Simulation summary

Compound, Symmetry, Case, Method, Result
W3Ta2Mo, No. 164, -, DFT-PBEsol, K_0 279 GPa
In2AlP2As, I-4m2, at 2 GPa, GFN1-xTB (tight binding), mean atomic volume 24.1 Å3/atom
Cd3MgS4, No. 121, -, DFT-PBEsol, softest optical mode frequency at q = 0 (negative if unstable) 58.74 cm^-1; average electronic part of the relative permittivity 5.614; long-wavelength refractive index n_∞ averaged over polarisation directions 2.369; refractive index difference n_e − n_o -0.002
Au2Pd2Sr2SiGe3, No. 5, -, PET-OMat-S (machine-learned potential), Voigt–Reuss–Hill shear modulus 28.59 GPa; VRH-averaged elastic modulus E 75.75 GPa; Γ-point frequency of the computational cell's topmost phonon branch 279.6 cm^-1; enthalpy of mixing ΔH_mix from the I-4m2 end members SrPdAuSi2 and SrPdAuGe2 -1.297 meV/atom; Poisson's ratio (Voigt–Reuss–Hill average) 0.325; longitudinal sound speed in the polycrystalline material 3.662 km/s
In2ScYN4, No. 99, -, PET-OMAD-S (machine-learned potential), formation energy from the elements -0.88 eV per atom
BiLaRb2Te4, No. 10, -, DFT-HSE06, calculated direct band gap 2.197 eV
AlCu3, No. 166, -, DFT-r2SCAN, mean atomic volume 12.4 Å3/atom
PtMoHf2, No. 123, -, DFT-r2SCAN, basal-plane resistivity scaling figure of merit (ρ_0λ) 9.939 10⁻¹⁶ Ω m²; out-of-plane (c-axis) ρλ product 17.45 10⁻¹⁶ Ω m²